Simulation summary

## gaseous [(GaH3)2]⁺, doublet, in loosely held pieces, cation of: gallium trihydride dimer
ωB97X-D3(BJ) results
min. Hirshfeld spin on one H atom: 0.00
highest Hirshfeld atomic spin density on any H atom: 0.07

## gaseous RuH2(CO)4⁻, doublet, anion of: tetracarbonyldihydridoruthenium
ωB97X-D3(BJ) results
min. Hirshfeld spin on one H atom: 0.00
highest Hirshfeld atomic spin density on any H atom: 0.01
lowest integrated Hirshfeld spin density on a single carbonyl ligand: 0.04
Hirshfeld spin pop. per CO ligand (max): 0.67

## gaseous RuO2H2⁺, doublet, rearranged, cation of: dihydridodioxoruthenium
ωB97X-D3(BJ) results
min. Hirshfeld spin on one H atom: 0.01
highest Hirshfeld atomic spin density on any H atom: 0.02

## gaseous WH2Cl3⁻, triplet, anion of: trichlorodihydridotungsten
ωB97X-D3(BJ) results
min. Hirshfeld spin on one H atom: 0.02
highest Hirshfeld atomic spin density on any H atom: 0.03
integrated spin density on each Cl atom (Hirshfeld partitioning): 0.10

## gaseous B2H6⁺, doublet, cation of: diborane
ωB97X-D3(BJ) results
min. Hirshfeld spin on one H atom: 0.01
highest Hirshfeld atomic spin density on any H atom: 0.24